Calculations on SnAg₂InBi (#156) with hybrid DFT (HSE06) (remark: doubtful: it includes the strain energy of another functional's geometry) yield a formation enthalpy of 0.1 eV atom⁻¹.